harmonic transition-state theory on RPBE//rev-vdW-DF2 gives the reaction Ru(CO)4* → Ru(CO)3* + CO* on Ru(0001) (remark: it probably has a faster way to split; an earlier saddle may be higher) a 200 °C forward rate constant, log10(k/s⁻¹) of 13.0, a 300 °C forward rate constant, log10(k/s⁻¹) of 13.1, a 400 °C forward rate constant, log10(k/s⁻¹) of 13.1, a log10 of the reverse rate coefficient in s⁻¹ per surface site at 300 °C, for unit coverages of the reacting species of 6.1 and a log10 of the reactive sticking probability at 300 °C of 0.0.
harmonic transition-state theory on rev-vdW-DF2 predicts that CH3N(CH2)CH3* → CH3N(CH2)CH2* + H* on the Al-terminated RuAl(100) surface (remark: this method missed its lab check on barriers) has a 200 °C forward rate constant, log10(k/s⁻¹) of -0.4, a 300 °C forward rate constant, log10(k/s⁻¹) of 1.8, a 400 °C forward rate constant, log10(k/s⁻¹) of 3.4 and a log10 of the reverse rate coefficient in s⁻¹ per surface site at 300 °C, for unit coverages of the reacting species of 2.3.
harmonic transition-state theory on RPBE//rev-vdW-DF2 gives the reaction Cu(dmap)2* + H* → Cu(dmap)* + Hdmap* on Cu(111) (Hdmap: 1-dimethylamino-2-propanol, dmap: 1-dimethylamino-2-propoxide) (remark: the saddle is only one stage's, and another may be higher; DFT didn't follow the whole path) a base-10 logarithm of the per-site forward rate constant in s⁻¹ at 200 °C and unit coverages of 4.8, a base-10 logarithm of the per-site forward rate constant in s⁻¹ at 300 °C and unit coverages of 6.3, a base-10 logarithm of the per-site forward rate constant in s⁻¹ at 400 °C and unit coverages of 7.4 and a log10 of the reverse rate coefficient in s⁻¹ per surface site at 300 °C, for unit coverages of the reacting species of 4.3.
harmonic transition-state theory on r2SCAN+rVV10//rev-vdW-DF2 gives the reaction SiCl3I* → SiCl3* + I* on Ni-terminated δ-Ni2Si(100) (axes b < a < c) (remark: the same calculation in rev-vdW-DF2 missed its lab check on barriers) a 200 °C forward rate constant, log10(k/s⁻¹) of 7.0, a 300 °C forward rate constant, log10(k/s⁻¹) of 8.1, a 400 °C forward rate constant, log10(k/s⁻¹) of 8.8, a log10 of the reverse rate coefficient in s⁻¹ per surface site at 300 °C, for unit coverages of the reacting species of -7.3 and a log10 of the reactive sticking probability at 300 °C of 0.0.
harmonic transition-state theory on RPBE//rev-vdW-DF2 gives the H-transfer step from adsorbed CH3CO to the Ir(111) surface, CH3CO* → CH2CO* + H* a 200 °C forward rate constant, log10(k/s⁻¹) of 0.6, a 300 °C forward rate constant, log10(k/s⁻¹) of 2.6, a 400 °C forward rate constant, log10(k/s⁻¹) of 4.0 and a log10 of the reverse rate coefficient in s⁻¹ per surface site at 300 °C, for unit coverages of the reacting species of 6.8.
harmonic transition-state theory on r2SCAN+rVV10//rev-vdW-DF2 gives Mo(NH3)(OH)* → Mo(H2O)(NH2)* on the Mo/N-terminated β-Mo2N(001) surface (remark: the same calculation in rev-vdW-DF2 missed its lab check on barriers; only an estimate, as no saddle converged; further bonds break past the saddle) a 200 °C forward rate constant, log10(k/s⁻¹) of 2.9, a 300 °C forward rate constant, log10(k/s⁻¹) of 4.8, a 400 °C forward rate constant, log10(k/s⁻¹) of 6.1 and a 300 °C reverse rate constant, log10(k/s⁻¹) of 7.7.
harmonic transition-state theory on rev-vdW-DF2 gives the O-transfer step from adsorbed HCO to the Ni(111) surface, HCO* → CH* + O* (remark: this method missed its lab check on barriers) a 200 °C forward rate constant, log10(k/s⁻¹) of 2.9, a 300 °C forward rate constant, log10(k/s⁻¹) of 4.6, a 400 °C forward rate constant, log10(k/s⁻¹) of 5.8 and a log10 of the reverse rate coefficient in s⁻¹ per surface site at 300 °C, for unit coverages of the reacting species of 0.5.
harmonic transition-state theory on RPBE//rev-vdW-DF2 gives the reaction MoH2(EtCp)2* → MoH(EtCp)2* + H* on Mo(110) (remark: it probably has a faster way to split) a 200 °C forward rate constant, log10(k/s⁻¹) of 11.4, a 300 °C forward rate constant, log10(k/s⁻¹) of 11.8, a 400 °C forward rate constant, log10(k/s⁻¹) of 12.0, a log10 of the reverse rate coefficient in s⁻¹ per surface site at 300 °C, for unit coverages of the reacting species of 11.8 and a log10 of the reactive sticking probability at 300 °C of 0.0.